Relaxed structures from a DFT study of AlCl adsorbed on Al/Rh-terminated RhAl(110) precovered with 4.9 AlCl per nm²

They can include metastable forms and reference structures, such as a clean host or a free molecule. Learned potentials proposed many of the starting structures, and made any amorphous part.

A slab (Al38Cl6Rh32), relaxed in rev-vdW-DF2 with the first 32 atoms held:
76
Lattice="10.3569 0 0 -3.4523 9.7646 0 0 0 22.5" pbc="T T F"
Rh 0.863 1.221 6
Al 3.452 1.221 6
Rh 6.042 1.221 6
Al 8.631 1.221 6
Al 0 3.662 6
Rh 2.589 3.662 6
Al 5.178 3.662 6
Rh 7.768 3.662 6
Rh -0.863 6.103 6
Al 1.726 6.103 6
Rh 4.315 6.103 6
Al 6.905 6.103 6
Al -1.726 8.544 6
Rh 0.863 8.544 6
Al 3.452 8.544 6
Rh 6.042 8.544 6
Al 0 0 8.114
Rh 2.589 0 8.114
Al 5.178 0 8.114
Rh 7.768 0 8.114
Rh -0.863 2.441 8.114
Al 1.726 2.441 8.114
Rh 4.315 2.441 8.114
Al 6.905 2.441 8.114
Al -1.726 4.882 8.114
Rh 0.863 4.882 8.114
Al 3.452 4.882 8.114
Rh 6.042 4.882 8.114
Rh -2.589 7.324 8.114
Al 0 7.324 8.114
Rh 2.589 7.324 8.114
Al 5.179 7.324 8.114
Rh 0.905 1.186 10.233
Al 3.447 1.221 10.218
Rh 6.024 1.245 10.23
Al 8.648 1.244 10.234
Al -0.024 3.636 10.231
Rh 2.588 3.645 10.19
Al 5.179 3.662 10.232
Rh 7.716 3.693 10.244
Rh -0.902 6.111 10.216
Al 1.724 6.098 10.202
Rh 4.337 6.103 10.228
Al -1.729 8.539 10.231
Rh 0.88 8.546 10.204
Rh 6.077 8.53 10.245
Al 3.468 8.554 10.22
Al 6.909 6.098 10.263
Al 3.412 4.889 12.227
Al 0.036 7.303 12.227
Al 5.195 0.008 12.306
Rh 9.492 2.434 12.261
Rh 0.882 4.927 12.281
Al 5.192 7.325 12.321
Rh 4.3 9.741 12.303
Al 10.307 0.053 12.446
Al 6.959 2.386 12.442
Al 1.638 2.506 12.407
Rh 4.245 2.459 12.399
Al -1.644 4.825 12.413
Rh 2.61 7.325 12.414
Rh -0.819 9.729 12.412
Rh 6.034 4.835 12.542
Rh -2.577 7.337 12.528
Al 1.649 5.996 14.291
Al 3.546 8.664 14.27
Al 3.432 1.213 14.359
Al 4.828 3.771 14.406
Al 6.914 6.08 14.407
Al -1.397 8.392 14.409
Cl 3.141 4.948 15.755
Cl 0.167 7.065 15.759
Cl 4.901 2.11 16.038
Cl 2.019 0.268 16.064
Cl 3.594 8.67 16.385
Cl 6.875 6.095 16.535

A slab (Al38Cl6Rh32), relaxed in rev-vdW-DF2 with the first 32 atoms held:
76
Lattice="10.3569 0 0 -3.4523 9.7646 0 0 0 22.5" pbc="T T F"
Rh 0.863 1.221 6
Al 3.452 1.221 6
Rh 6.042 1.221 6
Al 8.631 1.221 6
Al 0 3.662 6
Rh 2.589 3.662 6
Al 5.178 3.662 6
Rh 7.768 3.662 6
Rh -0.863 6.103 6
Al 1.726 6.103 6
Rh 4.315 6.103 6
Al 6.905 6.103 6
Al -1.726 8.544 6
Rh 0.863 8.544 6
Al 3.452 8.544 6
Rh 6.042 8.544 6
Al 0 0 8.114
Rh 2.589 0 8.114
Al 5.178 0 8.114
Rh 7.768 0 8.114
Rh -0.863 2.441 8.114
Al 1.726 2.441 8.114
Rh 4.315 2.441 8.114
Al 6.905 2.441 8.114
Al -1.726 4.882 8.114
Rh 0.863 4.882 8.114
Al 3.452 4.882 8.114
Rh 6.042 4.882 8.114
Rh -2.589 7.324 8.114
Al 0 7.324 8.114
Rh 2.589 7.324 8.114
Al 5.179 7.324 8.114
Rh 0.888 1.208 10.238
Al 3.443 1.216 10.242
Al 8.636 1.223 10.229
Rh 2.599 3.633 10.201
Al -0.009 3.663 10.221
Al 5.184 3.671 10.227
Rh 7.761 3.67 10.218
Rh -0.871 6.094 10.183
Al 1.718 6.103 10.206
Rh 4.312 6.127 10.216
Al 6.909 6.096 10.24
Al -1.73 8.539 10.225
Al 3.462 8.55 10.245
Rh 0.871 8.553 10.23
Rh 6.02 8.556 10.235
Rh 6.041 1.222 10.25
Al 3.403 4.905 12.208
Rh 9.46 2.423 12.312
Al 6.894 2.47 12.325
Rh 0.868 4.923 12.287
Rh -2.547 7.341 12.313
Al -0.003 7.302 12.264
Al -3.436 9.757 12.349
Al 1.731 9.759 12.322
Rh 4.274 2.443 12.432
Al 1.639 2.501 12.421
Rh 6.006 4.853 12.371
Rh 2.604 7.335 12.438
Al 5.269 7.281 12.406
Rh 7.775 0.003 12.482
Al -1.717 4.892 12.498
Rh -0.854 9.758 12.473
Al 8.696 1.432 14.329
Al 4.92 3.951 14.301
Al 1.613 5.963 14.325
Al 3.485 1.183 14.355
Al -1.705 8.251 14.382
Al 3.485 8.507 14.36
Cl 3.187 4.844 15.738
Cl 0.091 6.944 15.727
Cl -2.79 8.98 16.081
Cl 8.255 2.07 16.293
Cl 3.945 1.222 16.42
Cl 3.539 8.377 16.459

A slab (Al38Cl6Rh32), relaxed in rev-vdW-DF2 with the first 32 atoms held:
76
Lattice="10.3569 0 0 -3.4523 9.7646 0 0 0 22.5" pbc="T T F"
Rh 0.863 1.221 6
Al 3.452 1.221 6
Rh 6.042 1.221 6
Al 8.631 1.221 6
Al 0 3.662 6
Rh 2.589 3.662 6
Al 5.178 3.662 6
Rh 7.768 3.662 6
Rh -0.863 6.103 6
Al 1.726 6.103 6
Rh 4.315 6.103 6
Al 6.905 6.103 6
Al -1.726 8.544 6
Rh 0.863 8.544 6
Al 3.452 8.544 6
Rh 6.042 8.544 6
Al 0 0 8.114
Rh 2.589 0 8.114
Al 5.178 0 8.114
Rh 7.768 0 8.114
Rh -0.863 2.441 8.114
Al 1.726 2.441 8.114
Rh 4.315 2.441 8.114
Al 6.905 2.441 8.114
Al -1.726 4.882 8.114
Rh 0.863 4.882 8.114
Al 3.452 4.882 8.114
Rh 6.042 4.882 8.114
Rh -2.589 7.324 8.114
Al 0 7.324 8.114
Rh 2.589 7.324 8.114
Al 5.179 7.324 8.114
Rh 0.845 1.24 10.215
Al 3.448 1.22 10.237
Rh 6.045 1.202 10.212
Al 8.635 1.217 10.22
Al 0.011 3.663 10.225
Rh 2.6 3.658 10.221
Al 5.166 3.659 10.23
Rh 7.774 3.672 10.218
Rh -0.882 6.124 10.234
Al 1.727 6.103 10.217
Rh 4.336 6.082 10.231
Al 6.908 6.109 10.235
Al -1.721 8.545 10.233
Rh 0.859 8.544 10.21
Al 3.444 8.541 10.226
Rh 6.04 8.54 10.237
Al 6.941 2.411 12.214
Al -0.003 0.014 12.297
Rh 0.852 4.843 12.3
Al -1.71 4.895 12.319
Al 5.163 7.321 12.315
Rh 2.606 7.358 12.302
Rh -0.904 9.712 12.322
Al 5.089 0.034 12.393
Rh 7.761 0.001 12.441
Rh -0.857 2.438 12.438
Al 1.796 2.387 12.394
Rh 4.353 2.481 12.359
Al 3.391 4.92 12.435
Rh 6.059 4.878 12.436
Al 0.066 7.289 12.429
Rh 7.761 7.326 12.484
Al 5.423 3.355 14.298
Al 0.095 3.813 14.287
Al 3.315 8.412 14.295
Al 8.604 1.233 14.398
Al 6.866 6.126 14.359
Al -1.725 8.787 14.394
Cl 10.056 0.277 15.791
Cl 6.962 2.317 15.777
Cl -0.798 8.262 16.225
Cl -0.019 4.025 16.378
Cl 6.455 5.969 16.427
Cl 3.247 8.348 16.395

A slab (Al38Cl6Rh32), relaxed in rev-vdW-DF2 with the first 32 atoms held:
76
Lattice="10.3569 0 0 -3.4523 9.7646 0 0 0 22.5" pbc="T T F"
Rh 0.863 1.221 6
Al 3.452 1.221 6
Rh 6.042 1.221 6
Al 8.631 1.221 6
Al 0 3.662 6
Rh 2.589 3.662 6
Al 5.178 3.662 6
Rh 7.768 3.662 6
Rh -0.863 6.103 6
Al 1.726 6.103 6
Rh 4.315 6.103 6
Al 6.905 6.103 6
Al -1.726 8.544 6
Rh 0.863 8.544 6
Al 3.452 8.544 6
Rh 6.042 8.544 6
Al 0 0 8.114
Rh 2.589 0 8.114
Al 5.178 0 8.114
Rh 7.768 0 8.114
Rh -0.863 2.441 8.114
Al 1.726 2.441 8.114
Rh 4.315 2.441 8.114
Al 6.905 2.441 8.114
Al -1.726 4.882 8.114
Rh 0.863 4.882 8.114
Al 3.452 4.882 8.114
Rh 6.042 4.882 8.114
Rh -2.589 7.324 8.114
Al 0 7.324 8.114
Rh 2.589 7.324 8.114
Al 5.179 7.324 8.114
Rh 0.847 1.242 10.227
Al 3.452 1.221 10.217
Rh 6.058 1.199 10.227
Al 8.631 1.221 10.207
Al 0.009 3.671 10.238
Rh 2.575 3.667 10.225
Al 5.162 3.66 10.224
Rh 7.747 3.665 10.212
Rh -0.863 6.117 10.223
Rh 4.315 6.089 10.223
Al 6.905 6.103 10.215
Al -1.71 8.546 10.224
Rh 0.877 8.539 10.225
Al 3.443 8.535 10.238
Rh 6.062 8.541 10.212
Al 1.726 6.103 10.272
Al 8.604 4.892 12.247
Al 5.206 7.313 12.247
Al 0.024 0.007 12.314
Al 6.881 2.434 12.314
Rh 4.327 2.475 12.304
Rh -0.875 9.731 12.304
Al 5.129 0.04 12.434
Rh 7.821 0.001 12.39
Al 1.776 2.401 12.434
Rh 9.44 2.44 12.39
Rh 0.808 4.803 12.407
Al 3.361 4.932 12.391
Rh 6.024 4.893 12.435
Rh -2.571 7.313 12.435
Al 0.091 7.274 12.391
Rh 2.644 7.403 12.408
Al 5.047 3.542 14.281
Al -1.595 8.664 14.281
Al 8.631 1.221 14.359
Al -0.236 3.822 14.361
Al 6.905 6.103 14.379
Al 3.688 8.384 14.361
Cl 8.417 5.046 15.775
Cl 5.392 7.16 15.775
Cl 7.196 0.314 16.019
Cl -0.291 2.128 16.019
Cl 4.961 3.471 16.393
Cl -1.509 8.735 16.393

A slab (Al37Cl5Rh32), relaxed in rev-vdW-DF2 with the first 32 atoms held:
74
Lattice="10.3569 0 0 -3.4523 9.7646 0 0 0 22.5" pbc="T T F"
Rh 0.863 1.221 6
Al 3.452 1.221 6
Rh 6.042 1.221 6
Al 8.631 1.221 6
Al 0 3.662 6
Rh 2.589 3.662 6
Al 5.178 3.662 6
Rh 7.768 3.662 6
Rh -0.863 6.103 6
Al 1.726 6.103 6
Rh 4.315 6.103 6
Al 6.905 6.103 6
Al -1.726 8.544 6
Rh 0.863 8.544 6
Al 3.452 8.544 6
Rh 6.042 8.544 6
Al 0 0 8.114
Rh 2.589 0 8.114
Al 5.178 0 8.114
Rh 7.768 0 8.114
Rh -0.863 2.441 8.114
Al 1.726 2.441 8.114
Rh 4.315 2.441 8.114
Al 6.905 2.441 8.114
Al -1.726 4.882 8.114
Rh 0.863 4.882 8.114
Al 3.452 4.882 8.114
Rh 6.042 4.882 8.114
Rh -2.589 7.324 8.114
Al 0 7.324 8.114
Rh 2.589 7.324 8.114
Al 5.179 7.324 8.114
Rh 0.826 1.249 10.227
Al 3.434 1.197 10.242
Rh 6.057 1.201 10.225
Al 8.636 1.219 10.216
Al 0.013 3.671 10.241
Rh 2.578 3.667 10.222
Al 5.16 3.658 10.231
Rh 7.75 3.659 10.203
Rh -0.842 6.105 10.193
Rh 4.308 6.09 10.216
Al 6.907 6.109 10.211
Rh 0.894 8.525 10.216
Al 3.442 8.537 10.247
Al -1.696 8.564 10.238
Rh 6.043 8.56 10.189
Al 1.719 6.11 10.285
Al 8.605 4.901 12.231
Al 5.211 7.316 12.236
Al 6.886 2.438 12.313
Rh 4.326 2.476 12.306
Rh 7.766 7.283 12.286
Rh -0.854 9.75 12.268
Al 5.127 0.047 12.442
Rh 7.834 0.006 12.389
Al 1.779 2.4 12.442
Rh 9.452 2.442 12.401
Rh 0.808 4.825 12.399
Al 3.363 4.937 12.395
Rh 6.018 4.885 12.422
Rh 2.627 7.409 12.423
Al -3.363 9.696 12.413
Al -0.005 7.317 12.507
Al 5.07 3.561 14.277
Al 6.996 6.218 14.304
Al 8.653 1.227 14.364
Al -0.232 3.861 14.357
Al 3.709 8.394 14.358
Cl 8.502 5.178 15.745
Cl 5.515 7.249 15.749
Cl 7.214 0.327 16.02
Cl -0.308 2.187 16.036
Cl 5.039 3.522 16.392
